DFT results

Compound & Symmetry & System & Functional & Remark & Result \\
\hline
HfAuGa & P-6m2 & electrons & r2SCAN + SOC & The undoped crystal's own electrons and holes change the coefficient by 10 μV/K or more up to 10²¹ per cm³ at 300 K, up to 10²¹ at 600 K and up to 10²¹ at 900 K, and the second set's often at heavier doping and lower temperature too. Those values hang on the overlap, and on giving electrons and holes the same relaxation time. HSE06 gives these bands no gap & thermoelectric power (TEP) at 900 K with doping of 1e+18 per cubic centimetre -14 μV/K; thermoelectric power (TEP) at 900 K with doping of 1e+19 per cubic centimetre -14 μV/K; thermoelectric power (TEP) at 900 K with doping of 1e+20 per cubic centimetre -15 μV/K; thermoelectric power (TEP) at 900 K with doping of 1e+21 per cubic centimetre -21 μV/K \\
calcium dioxide (CaO$_2$) & Immm, orthorhombic & - & DFT (r2SCAN) & - & one-dimensional rms displacement of Ca atoms at 298 K 0.082 Å; one-dimensional rms displacement of O atoms at 298 K 0.095 Å \\
α-PbO2-type magnesium difluoride & - & - & DFT (r2SCAN) & - & Fröhlich-model mass m* of valence-band holes 10 m0; electron Fröhlich mass 0.53 m0 \\
Ba$_2$BrP$_7$ & P2$_1$/m, monoclinic & - & hybrid DFT (HSE06) & - & high-frequency dielectric constant ε$_∞$ 6.02; RI 2.45; double refraction 0.065; below-gap reflectance 0.177; α$_e$ 38.3 Å³ per formula unit \\